YRh₃(101̄2) surface [P6₃/mmc, no. 194] by r²SCAN => surface energy 2.0 J m-2